Calculated properties

Q: What does MACE-MPA-0 (machine-learned potential) give for PdPt3Se8 [R-3]?
A: The volume is 20.0 Å³/atom.

Q: What does DFT (PBEsol) give for SrMgCu2Zn2 [P-3m1] (remark: without LO-TO splitting)?
A: The highest-frequency Γ mode without LO–TO splitting is 256 cm^-1.

Q: What does optPBE-vdW give for Ba4SbI5 [C2/m]?
A: The electron effective mass is 0.49 m_0.

Task: estimate the DFT-LDA result for Nb_Hf (12-fold site) in Hf6VAs2 [P31m] (1 in 18).
Answer: near-Fermi-level density of states (DOS, window half-width ≈ 0.4 eV) 0.764 states/eV per atom

Q: What does DFT (r2SCAN) give for Al_Y (q = 0) in YSc2RhAl3Si2 [Amm2] (36-atom cell)?
A: The average outward relaxation of the first-neighbor shell around the defect is -0.041 angstrom and the maximum displacement of a host atom from its unrelaxed position is 0.199 angstrom.

Task: estimate the hybrid DFT (HSE06) result for Mn_Ti in ilmenite-type nickel(II) titanate (25% Mn) (remark: not the ground state; doubtful).
Answer: max. atomic spin moment ms 2.805 μB

Q: What does hybrid DFT (HSE06) give for Va_Zr (q = 0) in ZrNbB2 [Amm2] (28-atom cell)?
A: The near-Fermi-level density of states (DOS, window half-width ≈ 0.4 eV) is 0.316 states/eV per atom.

Q: What does DFT (r2SCAN) give for Fe3Sn(10-10) surface [P6_3/mmc] (4.6 Å film) (remark: doubtful: it includes the strain energy of another functional's geometry)?
A: The γ_surf is 1.07 J/m2.

Task: estimate the hybrid DFT (HSE06) result for V3GeO8 [Immm].
Answer: net magnetic moment μ 0.25 μB per atom

Task: estimate the PET-MAD-S 1.6 (machine-learned potential) result for Ca_Te (q = 0) (next to 3 Ca, 1 Sc and 2 Y) in Ca4Y3ScTe8 [R-3m] (32-atom cell, from the pure elements).
Answer: E_form 5.01 eV

Q: What does DFT-LDA give for CsRb2MgBr5 [Immm] (remark: doubtful)?
A: The harmonic average of the effective mass of holes over crystal directions is 2.273 m_0.

Q: What does hybrid DFT (HSE06) give for MgNb2S4(100) surface [Pnnm] (8.6 Å film)?
A: The calculated bandgap energy is 0.00 eV.

Q: What does DFT (r2SCAN) give for Mg3Y3AgZn2(10-10) surface [P-62m] (19.4 Å film)?
A: The E_vac − EF is 3.11 eV.

Q: What does SevenNet-0 (machine-learned potential) give for Ta2RuAl3(10-10) surface [P6_3/mmc] (8.8 Å film)?
A: The γ_surf is 1.65 J/m2.

Task: estimate the HSE12s result for YMoN3 [Pmc21].
Answer: calculated bandgap energy 2.01 eV

Q: What does hybrid DFT (HSE06) give for Va_Sn (q = 0) (site 1 of 2) in HfSn2PtS8 [P3m1] (36-atom cell)?
A: The calculated width of the largest electronic gap close to EF is 0.752 eV and the calculated energy gap between occupied and unoccupied states is 0.752 eV.